Calculated properties

We ran r2SCAN+rVV10 on WF6 adsorbed on Si-CH3-terminated a-SiO2 (4.1 Si-CH3 nm⁻²) (coverage 0.69 × 10¹⁴ cm⁻², molecular state) (remark: one small patch, and a learned potential made the glass) and found that its deformation energy of the surface is 0.05 eV, its E_def(adsorbate) is 0.01 eV, its adsorbate-surface interaction energy E_int at the adsorbed geometry is -0.54 eV and its nonlocal correlation contribution to the adsorption energy (dispersion) is -0.39 eV.

When C2H4 on a chlorinated rutile TiO2(110) slab with 2.6 terminal and 2.6 bridging Cl per square nanometre (coverage 0.87 × 10¹⁴ cm⁻², molecular state) is calculated with r2SCAN+rVV10, the deformation energy of the surface is 0.11 eV, the E_def(adsorbate) is 0.01 eV, the adsorbate-surface interaction energy E_int at the adsorbed geometry is -0.66 eV, the nonlocal correlation contribution to the adsorption energy (dispersion) is -0.28 eV, the ΔZPE of adsorption is 0.05 eV and the highest adsorbate harmonic frequency is 3228 cm-1.

We ran r2SCAN+rVV10 on NO adsorbed on bare cubic TaN(100), distorted (coverage 0.65 per nm², intact) (remark: the program warned about an electronic state; the thin slab distorts; the surface is metastable, as it has a lower form; a bond of the surface opens) and found that its deformation energy of the surface is 2.00 eV, its E_def(adsorbate) is 1.51 eV, its adsorbate-surface interaction energy E_int at the adsorbed geometry is -6.98 eV, its nonlocal correlation contribution to the adsorption energy (dispersion) is -0.07 eV, its ΔZPE of adsorption is 0.07 eV and its highest adsorbate harmonic frequency is 1059 cm-1.

We ran r2SCAN+rVV10 on HexSH adsorbed on Ru(0001), with a full layer of H in fcc hollows (coverage 0.99 × 10¹⁴ cm⁻², molecular state) and found that its deformation energy of the surface is 0.00 eV, its E_def(adsorbate) is 0.01 eV, its adsorbate-surface interaction energy E_int at the adsorbed geometry is -0.77 eV and its nonlocal correlation contribution to the adsorption energy (dispersion) is -0.60 eV.

When TiN(111) with 1 ML O on the next N sites, H on 1/3 of the O, and adsorbed H2O (coverage 1.08 × 10¹⁴ cm⁻², molecular state) is calculated with r2SCAN+rVV10 (remark: an idealized termination), the deformation energy of the surface is 0.10 eV, the E_def(adsorbate) is 0.01 eV, the adsorbate-surface interaction energy E_int at the adsorbed geometry is -0.77 eV, the nonlocal correlation contribution to the adsorption energy (dispersion) is -0.11 eV, the ΔZPE of adsorption is 0.11 eV and the highest adsorbate harmonic frequency is 3678 cm-1.

When TaF5 on an amorphous HfO2 film surface with [OH] = 6.7 nm⁻² (coverage 0.84 × 10¹⁴ cm⁻², molecular state) is calculated with r2SCAN+rVV10 (remark: one small patch, and a learned potential made the glass), the deformation energy of the surface is 2.72 eV, the E_def(adsorbate) is 3.30 eV, the adsorbate-surface interaction energy E_int at the adsorbed geometry is -8.58 eV, the nonlocal correlation contribution to the adsorption energy (dispersion) is -0.49 eV, the ΔZPE of adsorption is 0.05 eV and the highest adsorbate harmonic frequency is 691 cm-1.

When Al(NMe2)3 adsorbed on bare W(110) (coverage 0.88 × 10¹⁴ cm⁻², molecular state) is calculated with r2SCAN+rVV10, the deformation energy of the surface is 0.37 eV, the E_def(adsorbate) is 1.58 eV, the adsorbate-surface interaction energy E_int at the adsorbed geometry is -5.73 eV and the nonlocal correlation contribution to the adsorption energy (dispersion) is -1.16 eV.

When O3 on the unpassivated (111) face of bixbyite-phase Y2O3 (coverage 0.52 × 10¹⁴ cm⁻², molecular state) is calculated with r2SCAN+rVV10 (remark: the gap nearly closes, so it's sensitive to the cell and method), the deformation energy of the surface is 1.28 eV, the E_def(adsorbate) is 0.45 eV, the adsorbate-surface interaction energy E_int at the adsorbed geometry is -3.69 eV, the nonlocal correlation contribution to the adsorption energy (dispersion) is -0.19 eV, the ΔZPE of adsorption is 0.02 eV and the highest adsorbate harmonic frequency is 1139 cm-1.

When Zr(NMe2)4 adsorbed on Si(100)-(2×1), with one OH and one H on each dimer, and every OH on the same side of the row (coverage 0.85 × 10¹⁴ cm⁻², molecular state) is calculated with r2SCAN+rVV10 (remark: at best metastable, as a reacted form is lower in r2SCAN+rVV10), the deformation energy of the surface is 0.24 eV, the E_def(adsorbate) is 0.47 eV, the adsorbate-surface interaction energy E_int at the adsorbed geometry is -1.95 eV and the nonlocal correlation contribution to the adsorption energy (dispersion) is -0.64 eV.

When TiI4 on an amorphous Al2O3 film surface with [OH] = 7.2 nm⁻² (coverage 0.90 × 10¹⁴ cm⁻², molecular state) is calculated with r2SCAN+rVV10 (remark: partly dissociated, with a bond stretched by over 18%; one small patch, and a learned potential made the glass; the surface is metastable, as it has a lower form; a bond of the surface opens), the deformation energy of the surface is 3.14 eV, the E_def(adsorbate) is 2.41 eV, the adsorbate-surface interaction energy E_int at the adsorbed geometry is -7.30 eV, the nonlocal correlation contribution to the adsorption energy (dispersion) is -0.72 eV, the ΔZPE of adsorption is 0.01 eV and the highest adsorbate harmonic frequency is 322 cm-1.

When N2 adsorbed on monolayer MoS2 (freestanding) (coverage 0.72 × 10¹⁴ cm⁻², molecular state) is calculated with r2SCAN+rVV10, the deformation energy of the surface is 0.00 eV, the E_def(adsorbate) is 0.00 eV, the adsorbate-surface interaction energy E_int at the adsorbed geometry is -0.09 eV, the nonlocal correlation contribution to the adsorption energy (dispersion) is -0.08 eV, the ΔZPE of adsorption is 0.01 eV and the highest adsorbate harmonic frequency is 2424 cm-1.

We ran r2SCAN+rVV10 on hexafluorobutadiene adsorbed on β-Si3N4(0001) with 6.0 F and 6.0 NH per nm² (coverage 0.67 × 10¹⁴ cm⁻², molecular state) and found that its deformation energy of the surface is 0.01 eV, its E_def(adsorbate) is 0.02 eV, its adsorbate-surface interaction energy E_int at the adsorbed geometry is -0.55 eV and its nonlocal correlation contribution to the adsorption energy (dispersion) is -0.32 eV.